Calculated properties

We ran HSE06-D3(BJ)//r2SCAN+rVV10 on the reaction O-Ta(NtBu)(NEtMe)2* + H2O → O-Ta(NtBu)(NEtMe)(OH)* + HNEtMe (co-reactant's ligand exchange; following O-H* + Ta(NtBu)(NEtMe)3 → O-Ta(NtBu)(NEtMe)2* + HNEtMe; the grafted Ta is bonded to one O of the surface) on α-cristobalite SiO2(101) with 4.9 single silanols per nm² (1.63 nm² cell) (remark: the reference surface relaxed to a lower form) and found that its computed HOMO–LUMO gap of the thin slab before reaction (including surface states) is 5.08 eV, its highest occupied level of the slab relative to the vacuum level before the reaction is -5.91 eV, its lowest unoccupied orbital energy of the unreacted slab on the vacuum scale is -0.83 eV, its computed band gap Eg of the thin slab with surface states at the transition-state geometry is 5.04 eV, its computed post-reaction bandgap of the thin slab with surface states included and any volatile product desorbed is 4.64 eV and its highest occupied level of the slab relative to the vacuum level after the reaction and removal of any gaseous product is -5.99 eV.